Computed values

According to DFT-r2SCAN, the (010) surface of Sc6Fe2Cd [Immm] has a surface energy per unit area of 1.44 J m-2.

According to DFT-r2SCAN, TbNiIn2 [Cmcm] has a r2SCAN electron-phonon resistivity at 300 K in the lowest-resistivity direction of 18.16 micro-ohm cm.

According to r²SCAN+rVV10, Rb2WO4 [C2/m] has a mass density of 4.99 g/cm³, a decomposition energy ΔE_d (compound minus competing phases) of -100 meV atom⁻¹ and an E_coh of 5.43 eV per atom.

At the DFT-r2SCAN level, Ca2Ni12As7 [P-6] shows a mass density of 7.60 g/cm³, a decomposition energy ΔE_d (compound minus competing phases) of 9 meV atom⁻¹, an E_coh of 4.30 eV per atom and a DOS at E_F of 0.71 per eV per atom.

At the DFT-HSE06 level, KZnScTe3 [Cmcm] shows a calculated energy band gap of 1.69 eV.

According to an optimally tuned hybrid (PBE-based, with a spin-orbit correction), Sr3AlAs3 [Cmce] has a calculated difference between the minimum direct gap and the fundamental gap with the optimally tuned hybrid functional of 0.00 eV.

At the DFT-r2SCAN level, the (010) surface of CuVF6 [P-1] shows a surface energy per unit area of 0.16 J m-2.

At the derived from displacements and Berry phases for the dielectric response (r²SCAN) level, Na2MnGeO4 [Pc] shows a mean polar phonon frequency of 299 1/cm.

According to r²SCAN+rVV10, the (11-1) surface of Ca5Au2 [C2/c] has a surface energy per unit area of 0.72 J m-2.

According to DFT-r2SCAN, La3S4 [I4/mmm] has an E_f of -2.38 eV per atom. In experiments on La3S4 (I-43d), the formation enthalpy is -401 kcal/mol (298 K).

At the DFT-r2SCAN level, Sr6Mg23 [Fm-3m] shows a rigidity modulus of 18 GPa and an E-modulus of 46 GPa.

At the DFT-r2SCAN level, Sr2Sn [Pnma] shows a calculated Kane energy at the minimum direct band gap of 0.00 eV.

At the HSE06, with r²SCAN's spin-orbit correction level, calcite-type InBO3 shows a calculated energy gap of the photodiode's absorbing layer of 4.71 eV.

At the DFT-HSE06 level, tolovkite (IrSbS) (remark: with a line 95% as strong at 172 cm⁻¹) shows a HSE06 frequency of the most intense Raman mode in the 150–450 cm⁻¹ range of 355 1/cm.

According to DFT-r2SCAN, Sc2InSe [P6_3/mmc] has a net magnetization of 0.00 μ_B/atom.

At the DFT-PBEsol level, InGaBi2 [P-4m2] shows a bulk modulus of 43 GPa.

At the DFT-r2SCAN level, Sc6MgRu5 [Immm] shows a bulk modulus of 128 GPa.

At the TASK level, ordered Cd0.2Zn0.8Se0.8S0.2 [Imm2] shows a calculated offset of the lowest direct gap above the band gap from the TASK meta-GGA of 0.00 eV.

At the DFT-r2SCAN level, Dy3Sc2S7 [C2/m] shows a r2SCAN square-wire resistivity ρ (w = 8 nm, T = 300 K, any SOC correction included) of 55.1 micro-ohm cm, an electron transport relaxation time τ_tr at 300 K (Drude model, r2SCAN, incl. any SOC correction) of 14.9 fs, an electrical resistivity due to phonon scattering at 77 K in the Ziman approximation, using r2SCAN with any correction for spin-orbit interaction of 10.84 micro-ohm cm, a ħω_p (r2SCAN, incl. any SOC correction) of 2.05 eV, a temperature coefficient of the phonon-limited resistivity at 300 K of 0.376 % per K and a maximum-to-minimum directional resistivity ratio from r2SCAN with any spin-orbit coupling correction of 14.45.

At the DFT-r2SCAN level, FeSn2 [I4/mcm] shows an imaginary part of the interband dielectric function averaged over 800–2500 nm of 44.8, a ⟨σ_abs⟩/V over the 700–1350 nm band for a small sphere in H₂O of 2.7 μm² per μm³ and a ⟨σ_abs⟩/V over the 400–700 nm band for a small sphere in H₂O of 7.3 μm² per μm³.

At the DFT-r2SCAN level, In6WO12 [R-3] shows a lattice thermal conductivity along the most conductive direction at 300 K (BTE, r2SCAN) of 4.04 W m⁻¹ K⁻¹.

According to r²SCAN+rVV10, Ta2NiAs [P2_1/m] has a mass density of 13.68 g/cm³, a decomposition energy ΔE_d (compound minus competing phases) of 26 meV atom⁻¹, an E_coh of 6.64 eV per atom and a DOS at E_F of 0.46 per eV per atom.

According to DFT-r2SCAN, Zr5Sb3S [P63/mcm] has a mass density of 7.50 g/cm³, a decomposition energy ΔE_d (compound minus competing phases) of -6 meV atom⁻¹, an E_coh of 5.39 eV per atom and a DOS at E_F of 0.50 per eV per atom.

At the Boltzmann equation in r²SCAN level, MgB4 [Pnma] shows a Wigner coherence term as a fraction of the total lattice thermal conductivity at 300 K (r2SCAN, Boltzmann transport) of 4.35 %, a lattice thermal conductivity anisotropy ratio κ_max/κ_min at 300 K (BTE, r2SCAN) of 1.68, a worst-direction phonon thermal conductivity k_ph at 300 K (Boltzmann transport, r2SCAN) of 10.03 W m⁻¹ K⁻¹, an average frequency-normalised phonon linewidth at 300 K (Boltzmann transport, r2SCAN) of 1.12 % and an average lattice thermal conductivity at 300 K (r2SCAN) of 12.98 W m⁻¹ K⁻¹.

At the r²SCAN+rVV10, quasi-harmonic to first order level, LaLuAl4 [F-43m] shows a (∂P/∂T)_V at 300 K (r2SCAN) of 2.68 MPa/K, an average Grüneisen parameter at 300 K from dispersion-corrected r2SCAN of 1.43 and a vdW-corrected r2SCAN CLTE at T = 300 K, averaged over the three axes of 11.53 ppm/K.

At the r²SCANh level, Na3GeTe3 [P2_1/c] shows a net magnetization of 0.00 μ_B/atom.

At the DFT-r2SCAN level, Tb2ZrSe5 [Pnma] (remark: 4f moments left out) shows a net magnetization of 0.00 μ_B/atom.

According to phonons at Γ and the response to a field (r²SCAN+rVV10), MgSb4Te7 [P-3m1] has a static dielectric constant used in AMSET of 102.9 and an effective POP energy of 18 meV.

According to r²SCAN+rVV10, Zr6MnBi2 [P-62m] has a bulk modulus of 103 GPa.

According to Meep, on r²SCAN, Sr2RuTaO6 [P4/mmm] has a wire-grid polarizer extinction ratio at 365 nm of 7.0 dB and an optical transmission through the wire-grid polarizer (WGP) at 365 nm of 80 %.

At the HSE06+D3 level, BaZn2As2 [Pnma] shows a net magnetization of 0.00 μ_B/atom.

At the r²SCAN, from the elastic constants level, LiTaTeO6 [R3] shows a polycrystalline longitudinal sound velocity of 6.33 km s⁻¹, a transverse elastic wave velocity v_t of the polycrystalline material of 4.03 km s⁻¹ and an elastic Debye temperature of 576 K.